Simulation summary

V2Pd3Au3 (Fmmm) / HSE06 hybrid DFT / net spin moment 0.69 μ_B/atom
SrFeBi2O6 (R3), spins up-up-down / AM05 / maximum spin magnetic moment on a single atom 3.530 μB / energy relative to the FM-initialized state 5.131 meV per Fe atom
Y2Pt3PdAl2 (P3m1) / MACE-MPA-0 (machine-learned potential) / mean atomic volume 19.2 Å^3/atom
Nb6Cr2Sn (Imm2), +1.5% biaxial strain in the (001) plane / DFT (PBEsol) / mean atomic volume 16.7 Å^3/atom
Ba2IrO4 (I4/mmm), +2% biaxial strain in the (001) plane, other dimensions held / r2SCAN+SOC / N(E) within ~0.2 eV of EF 0.480 states/eV per atom / ΔE vs. the undeformed cell 11.72 meV/atom / average in-plane stress (tensile positive) 5.675 GPa
HgIn4As4S (R3m) / HSE06 hybrid DFT / computed VBM–CBM gap 0.33 eV
La2Ru4GeSb3 (P-4m2) / DFT (PBEsol) / mean atomic volume 20.5 Å^3/atom
Ru5Mo3 (P4/mmm) / r2SCAN meta-GGA / mean atomic volume 14.7 Å^3/atom
Mn2Fe2Ni3 (R3m) / PET-OMat-S (machine-learned potential) / lowest Γ-point phonon frequency excluding acoustic modes (imaginary reported as negative) 68.51 cm^-1
SrPt2P2 (I4/mmm) / HSE06 hybrid DFT (remark: without LO-TO splitting) / highest phonon wavenumber at q = 0 (without LO–TO splitting) 322 cm^-1
Cu3AgPb2Te6 (P1), -1.5% uniaxial strain along [001] / DFT (PBEsol) / computed VBM–CBM gap 0.00 eV
Hf2Ni2AlAs (I-42d), +2% uniaxial strain along [001] / DFT (PBEsol) (remark: doubtful) / effective mass of electrons 0.49 m_e